ordered InSe0.75S0.25 [P3m1, #156] by PET-OMat-S+D3(BJ) (machine-learned potential) (remark: without LO-TO splitting) -> highest phonon wavenumber at q = 0 (without LO–TO splitting) 265 1/cm
ordered MgSn0.5Ge0.5O3 [R3, #146], uniaxial strain ∥ [11-20]: -1% by HSE06@PBE -> theoretical band gap E_g 4.71 eV
ZrPtS2Se2, isolated sheet by PBEsol (remark: doubtful) -> E_vac − E_CBM 4.99 eV
RuPd2Pt3Si3 [Amm2, #38] by PET-OMat-S (machine-learned potential) -> V/N 14.7 Å3/atom
CoAg2Cu [P-6m2, #187], under biaxial strain of -0.5% in the (0001) plane by PBE -> DOS near E_F (about ±0.2 eV) 0.689 states/eV per atom, average Fermi velocity 4.574 10⁵ m/s, spin polarization ratio near the Fermi energy -53.66 %, largest on-site spin moment 1.811 Bohr magnetons, strain energy per atom 0.760 meV atom⁻¹, ⟨σ_∥⟩ (tension positive) -1.220 GPa
MoSnSe4, isolated sheet by PBEsol -> work function 5.22 eV
NaLiB2Br8 [Amm2] by HSE06@PBE -> theoretical minimum vertical band gap 5.894 eV
Mg3Cd3S4Se2 [Cm, #8] by PBEsol -> unit cell dimension a 12.63 angstrom, unit cell dimension b 3.809 angstrom, length of lattice vector c 10.78 angstrom, crystallographic density D_x 4.926 g/cm^3, ⟨d_NN⟩ 2.643 angstrom, β (conventional cell) 115.2 °
Pb2BiNbO6 [Amm2] by WC (remark: doubtful: the k-points may have missed a band edge, or a crossing of bands) -> theoretical band gap E_g 1.81 eV
KSrHfBiO6 [F-43m] by PBE -> V/N 14.6 Å3/atom
ordered In0.5Ga0.5N [P4/mmm, #123], in the InScN2 lattice by MACE-MPA-0 (machine-learned potential) -> modulus of rigidity (Hill average) 86.59 GPa, E_VRH 213.3 GPa, elastic stiffness coefficient c11 277.0 GPa, elastic stiffness coefficient c12 29.57 GPa, elastic stiffness coefficient c13 95.28 GPa, elastic stiffness coefficient c33 198.8 GPa
Ta2VN3 [P-6, #174], under biaxial strain of -2.25% in the (0001) plane by LDA -> V/N 10.0 Å3/atom
wurtzite aluminium antimonide, under biaxial strain of -3% in the (0001) plane by GW (G0W0 from PBEsol) -> theoretical band gap E_g 1.39 eV; vs lab value: unstrained AlSb (F-43m): band gap 1.6 eV (300 K)
Zn3InAlO6 [R3m, #160], under biaxial strain of -1% in the (0001) plane by LDA -> V/N 11.1 Å3/atom
ordered Ta0.75Nb0.25C [Pmm2, #25], uniaxial strain ∥ [001]: +1.5% by PBE -> theoretical band gap E_g 0.00 eV
ordered Zn0.5Cd0.5Se0.5Te0.5 [Pmm2, #25] by GLLB-SC -> effective mass of electrons 0.10 m_0